According to PBEsol, CsBrF₂ [C2/m, No. 12] has a density ρ of 3.381 g/cm3, an average nearest-neighbor distance of 2.229 Å and a mean Cs–neighbor distance (6 nearest neighbors) of 2.996 Å.
At the PBEsol level, Ta₂SiC [Immm, No. 71] shows a near-Fermi-level density of states (DOS, window half-width ≈ 0.2 eV) of 0.301 states/eV per atom, a Fermi-surface average of vF of 5.334 10⁵ m/s, a modulus of rigidity (Hill average) of 103.9 GPa, an E_VRH of 263.9 GPa, a Poisson's ratio (Voigt–Reuss–Hill average) of 0.270 and a longitudinal wave velocity of the polycrystalline aggregate of 5.317 km/s.
At the r²SCAN level, TiPdPtAu [I-4m2] shows a density ρ of 14.64 g/cm3, an average nearest-neighbor distance of 2.792 Å, an a of 3.976 Å, a unit cell dimension c of 7.839 Å and a mean bond length between the Pt site and its 12 nearest neighbours of 2.798 Å.
According to WC, CdMnSr₂O₂Se₂ [Cm, No. 8] (in the Sr₂MnZnO₂Se₂ lattice) has a largest atomic spin magnetic moment of 4.130 μ_B.
According to LDA, SrLiP [P6̄m2, No. 187] (biaxially strained by +2.4% in the (112̄0) plane) has a frequency of the lowest Γ-point optical mode (negative values denote imaginary frequencies) of 117.8 1/cm.
According to PBEsol, ZnHg₃SnS₅ [R3m, No. 160] has a formation energy of -0.28 eV per atom.
According to HSE06, Cd₅ZnO₆ [P31m, No. 157] has a formation energy of -1.11 eV per atom.
According to HSE12s, In₂Cu₂PtPdZr₂ [P4̄m2, No. 115] has a near-Fermi-level density of states (DOS, window half-width ≈ 0.2 eV) of 0.291 states/eV per atom.